Within rev-vdW-DF2, the transition state for diffusion of F into the Si/Ti-terminated C54-TiSi2(131) surface (axes a < b < c, the most weakly bound atom of an adsorbed layer of 9.5 F atoms/nm² (7 per cell), with the others left on the surface, between its most stable site on the surface and that up to 2.15 Å deep) (remark: the saddle leads to a state with another adatom moved) is found to have a greatest distance moved by a host atom under the combined influence of the cell's F atoms of 0.61 angstrom and an energy cost of the host-lattice distortion caused by all F atoms in the cell together of 2.26 eV.